Calculated properties

formula  symmetry  expt.  functional  formation energy [eV/atom]
tetragonal Zr4TaN4  No. 87  -  r2SCAN meta-GGA  -1.66
cubic MnOs  No. 221  -  r2SCAN meta-GGA  -0.05
orthorhombic Nd3Bi7  No. 71  -  r²SCAN+rVV10  -0.71
rhombohedral Bi3AsTe6  No. 160  -  HSE06 hybrid DFT  -0.17
orthorhombic Sr2GaSbS5  No. 62  -  r²SCAN+rVV10  -1.45
trigonal UV2O6  No. 162  -  r2SCAN meta-GGA  -3.01
triclinic YFeW2O8  No. 2  -  r²SCAN+U  -2.51
orthorhombic CuSbSe  No. 31  -  optB86b-vdW  -0.09
orthorhombic NbCoAs  No. 62  -  r²SCAN+rVV10  -0.53
rhombohedral BaSrBiSbO6  No. 146  -  HSE06 hybrid DFT  -2.03
orthorhombic SmMnO3  No. 62  -  r2SCAN meta-GGA  -3.00
monoclinic Ag2Al2Te3S  No. 5  -  HSE06+D3  -0.49
cubic Zr6Pd7Al16  No. 225  -  r2SCAN meta-GGA  -0.80
tetragonal Hf3Te2  No. 139  -  r²SCAN+D4  -0.70
CsSb5Te8  C2/m  -  r²SCAN+rVV10  -0.26
orthorhombic BeAl2SiN4  No. 31  -  r2SCAN meta-GGA  -1.49
orthorhombic Ca3P4  No. 43  -  r²SCAN+rVV10  -1.15
tetragonal Ca2TiO4  No. 139  -  r2SCAN meta-GGA  -2.65
tetragonal LaScSb  No. 139  -  r2SCAN meta-GGA  -1.04
triclinic AgV2O6  No. 2  -  HSE06 hybrid DFT  -1.84
RbAgHfTe3  P21/m  -  r²SCAN+rVV10  -0.91
cubic Nd3Cu3Bi4  No. 220  -  r2SCAN meta-GGA  -0.69
trigonal Cr2Se3  No. 163  Cr2Se3 (γ): formation enthalpy = -246.7 kJ/mol (298.15 K, from Gibbs energy at 453 K and calorimetric entropies, electrochemical cell)  r2SCAN meta-GGA  -0.84
triclinic Li8Mn3Cr(PO4)6  No. 1  -  r²SCAN+U  -2.51
orthorhombic ZnTa2O6  No. 44  -  r2SCAN meta-GGA  -2.75
hexagonal TaNb2B6  No. 191  -  r2SCAN meta-GGA  -0.73
monoclinic In2V2O7  No. 12  -  r²SCAN+U  -2.20
orthorhombic MnNiAs  No. 62  -  r2SCAN meta-GGA  -0.40
monoclinic Gd2MoO6  -  -  r²SCAN+U  -3.12
rhombohedral BiScO3  No. 161  -  HSE06 hybrid DFT  -2.39
tetragonal Ca8As5Br  No. 82  -  r2SCAN meta-GGA  -1.50
orthorhombic ordered CaTe0.8S0.2  No. 71  -  r2SCAN meta-GGA  -1.99